r²SCAN predicts that Ga5AsSb4 (I-4m2) has a ρ_calc of 5.484 g/cm³, a mean nearest-neighbour distance of 2.605 Å, a unit cell dimension a of 4.276 Å, a unit cell dimension c of 30.16 Å and an average nearest-neighbor distance at the 4-coordinate Ga site of 2.617 Å.
r²SCAN gives NbZr2SiC4 (P3m1) a ρ_calc of 5.091 g/cm³, a mean nearest-neighbour distance of 2.038 Å, a unit cell dimension a of 3.410 Å, a unit cell dimension c of 11.39 Å and an average nearest-neighbor distance at the 4-coordinate Zr site of 2.169 Å.
r²SCAN gives HfGe3Zr4N2 (Fmmm) a ρ_calc of 7.449 g/cm³, a mean nearest-neighbour distance of 2.353 Å, a unit cell dimension a of 8.447 Å, a lattice parameter b of 8.558 Å, a unit cell dimension c of 9.737 Å and an average nearest-neighbor distance at the 2-coordinate Ge site of 2.339 Å.
HSE gives RbLiPtF6 (P312) a ρ_calc of 4.385 g/cm³, a mean nearest-neighbour distance of 2.048 Å, a unit cell dimension a of 5.324 Å, a unit cell dimension c of 6.194 Å and an average nearest-neighbor distance at the 6-coordinate Li site of 2.086 Å.
r²SCAN gives SrIrGe2 (R-3m) a ρ_calc of 8.317 g/cm³, a mean nearest-neighbour distance of 2.690 Å, a unit cell dimension a of 4.178 Å, a unit cell dimension c of 16.84 Å and an average nearest-neighbor distance at the 6-coordinate Ir site of 2.538 Å.
r²SCAN gives KAlF2Cl2 (P4/mmm) a ρ_calc of 2.655 g/cm³, a mean nearest-neighbour distance of 2.209 Å, a unit cell dimension a of 3.671 Å, a unit cell dimension c of 8.118 Å and an average nearest-neighbor distance at the 4-coordinate Al site of 1.836 Å.
r²SCAN predicts that LaTaN2Se (P4mm) has a ρ_calc of 7.457 g/cm³, a mean nearest-neighbour distance of 2.218 Å, a unit cell dimension a of 3.958 Å, a unit cell dimension c of 6.068 Å and a mean first-shell distance at the Se site of 2.484 Å.
r²SCAN gives Pt3AuInSn (P3m1) a ρ_calc of 16.12 g/cm³, a mean nearest-neighbour distance of 2.727 Å, a unit cell dimension a of 4.600 Å, a unit cell dimension c of 5.708 Å and a mean first-shell distance at the Pt site of 2.926 Å.
HSE predicts that Mg2LiInSe4 (Cm) has a ρ_calc of 3.830 g/cm³, a mean nearest-neighbour distance of 2.549 Å, a unit cell dimension a of 15.46 Å, a lattice parameter b of 4.213 Å, a unit cell dimension c of 7.338 Å and an interaxial angle β in the conventional cell of 118.1 degrees.
r²SCAN gives HfPbO4 (Cmmm) a ρ_calc of 9.396 g/cm³, a mean nearest-neighbour distance of 2.094 Å, a unit cell dimension a of 6.948 Å, a lattice parameter b of 6.973 Å, a unit cell dimension c of 3.281 Å and an average nearest-neighbor distance at the 6-coordinate Pb site of 2.170 Å.
r²SCAN predicts that Cd3BeN2O (P4/mmm) has a ρ_calc of 7.109 g/cm³, a mean nearest-neighbour distance of 1.978 Å, a unit cell dimension a of 3.375 Å, a unit cell dimension c of 8.001 Å and a mean first-shell distance at the Cd site of 2.385 Å.
r²SCAN predicts that BaHfP2 (R-3m) has a ρ_calc of 6.381 g/cm³, a mean nearest-neighbour distance of 2.809 Å, a unit cell dimension a of 3.965 Å, a unit cell dimension c of 21.66 Å and an average nearest-neighbor distance at the 3-coordinate P site of 2.686 Å.
r2SCAN+rVV10 gives TiSnSeTe3 (P3m1) a ρ_calc of 6.192 g/cm³, a mean nearest-neighbour distance of 2.822 Å, a unit cell dimension a of 3.809 Å, a unit cell dimension c of 13.41 Å and an average nearest-neighbor distance at the 6-coordinate Sn site of 2.890 Å.
r²SCAN gives W2TiAl (P42/mmc) a ρ_calc of 11.84 g/cm³, a mean nearest-neighbour distance of 2.558 Å, a unit cell dimension a of 5.038 Å, a unit cell dimension c of 4.892 Å and an average nearest-neighbor distance at the 2-coordinate Ti site of 2.446 Å.
r²SCAN gives CaMgIn4O8 (Pm) a ρ_calc of 5.567 g/cm³, a mean nearest-neighbour distance of 2.095 Å, a unit cell dimension a of 6.430 Å, a lattice parameter b of 4.239 Å, an interaxial angle β in the conventional cell of 90.52 degrees and an average nearest-neighbor distance around Mg (CN = 5) of 2.300 Å.
r²SCAN predicts that NiP (Cmcm) has a ρ_calc of 6.135 g/cm³, a mean nearest-neighbour distance of 2.269 Å, a unit cell dimension a of 3.251 Å, a lattice parameter b of 9.582 Å, a unit cell dimension c of 3.117 Å and an average nearest-neighbor distance at the 7-coordinate Ni site of 2.374 Å.
r²SCAN predicts that ZrPdTe4 (P-3m1) has a ρ_calc of 6.699 g/cm³, a mean nearest-neighbour distance of 2.805 Å, a unit cell dimension a of 4.025 Å, a unit cell dimension c of 12.51 Å and an average nearest-neighbor distance at the 6-coordinate Zr site of 2.916 Å.
r²SCAN predicts that La2ScIn3Te6 (Cm) has a ρ_calc of 5.510 g/cm³, a mean nearest-neighbour distance of 3.100 Å, a unit cell dimension a of 7.808 Å, a lattice parameter b of 13.50 Å, a unit cell dimension c of 8.603 Å and an interaxial angle β in the conventional cell of 107.7 degrees.
r²SCAN predicts that Ta3W2V (P4/mmm) has a ρ_calc of 16.14 g/cm³, a mean nearest-neighbour distance of 2.771 Å, a unit cell dimension a of 3.215 Å, a unit cell dimension c of 9.566 Å and an average nearest-neighbor distance at the 8-coordinate V site of 2.761 Å.
r²SCAN predicts that Cd2CuInS4 (I-42m) has a ρ_calc of 4.750 g/cm³, a mean nearest-neighbour distance of 2.398 Å, a unit cell dimension a of 5.680 Å, a unit cell dimension c of 11.52 Å and an average nearest-neighbor distance at the 4-coordinate Cd site of 2.540 Å.
r²SCAN gives Cs2ScLuS4 (P-3m1) a ρ_calc of 4.751 g/cm³, a mean nearest-neighbour distance of 2.867 Å, a unit cell dimension a of 3.939 Å, a unit cell dimension c of 15.97 Å and an average nearest-neighbor distance at the 6-coordinate Sc site of 2.649 Å.
HSE gives RbCdTlCl6 (P312) a ρ_calc of 3.443 g/cm³, a mean nearest-neighbour distance of 2.690 Å, a unit cell dimension a of 6.838 Å, a unit cell dimension c of 7.326 Å and an average nearest-neighbor distance at the 6-coordinate Rb site of 3.348 Å.
GGA-PBEsol gives GdSc5TeO12 (P1) a ρ_calc of 5.236 g/cm³, a mean nearest-neighbour distance of 2.012 Å, a unit cell dimension a of 6.084 Å, a lattice parameter b of 6.149 Å, a unit cell dimension c of 6.201 Å and an average nearest-neighbor distance around Gd (CN = 7) of 2.315 Å.
GGA-PBEsol gives CrRu2Pb (R-3m) a ρ_calc of 12.59 g/cm³, a mean nearest-neighbour distance of 2.701 Å, a unit cell dimension a of 4.418 Å, a unit cell dimension c of 10.80 Å and an average nearest-neighbor distance at the 8-coordinate Pb site of 2.704 Å.
r²SCAN gives Pt4Ag3 (I4/mmm) a ρ_calc of 16.36 g/cm³, a mean nearest-neighbour distance of 2.775 Å, a unit cell dimension a of 2.775 Å, a unit cell dimension c of 29.10 Å and an average nearest-neighbor distance at the 12-coordinate Pt site of 2.814 Å.
r²SCAN gives ScAgS2 (P-3m1) a ρ_calc of 4.672 g/cm³, a mean nearest-neighbour distance of 2.641 Å, a unit cell dimension a of 3.720 Å, a unit cell dimension c of 6.433 Å and an average nearest-neighbor distance at the 6-coordinate S site of 2.686 Å.
r²SCAN gives Cd2HgZn3Te6 (P3m1) a ρ_calc of 6.024 g/cm³, a mean nearest-neighbour distance of 2.707 Å, a unit cell dimension a of 4.472 Å, a unit cell dimension c of 22.08 Å and an average nearest-neighbor distance at the 4-coordinate Te site of 2.748 Å.
GGA-PBEsol predicts that Sr2Au2InAg (P1) has a ρ_calc of 8.785 g/cm³, a mean nearest-neighbour distance of 2.924 Å, an average nearest-neighbor distance around Ag (CN = 10) of 3.212 Å and an average nearest-neighbor distance around In (CN = 10) of 3.203 Å.
HSE predicts that Li3BiSe3S (Cm) has a ρ_calc of 4.139 g/cm³, a mean nearest-neighbour distance of 2.465 Å, a unit cell dimension a of 8.352 Å, a lattice parameter b of 8.383 Å, a unit cell dimension c of 7.060 Å and an interaxial angle β in the conventional cell of 125.9 degrees.
r²SCAN predicts that SiSO (I212121) has a ρ_calc of 2.279 g/cm³, a mean nearest-neighbour distance of 1.795 Å, a unit cell dimension a of 4.758 Å, a lattice parameter b of 5.673 Å, a unit cell dimension c of 8.222 Å and an average nearest-neighbor distance around S (CN = 2) of 2.116 Å.
r²SCAN predicts that pyrochlore Cd2Ta2O7 has a ρ_calc of 8.273 g/cm³, a mean nearest-neighbour distance of 2.045 Å, a unit cell dimension a of 10.39 Å and an average nearest-neighbor distance at the 2-coordinate Cd site of 2.250 Å. In the lab, Cd2Ta2O7 (Fd-3m) shows a = 10.376 Å (cubic, romeite type).
GGA-PBEsol gives CaIn2S3O (Cm) a ρ_calc of 4.348 g/cm³, a mean nearest-neighbour distance of 2.379 Å, a unit cell dimension a of 13.03 Å, a lattice parameter b of 3.757 Å, a unit cell dimension c of 6.188 Å and an interaxial angle β in the conventional cell of 105.6 degrees.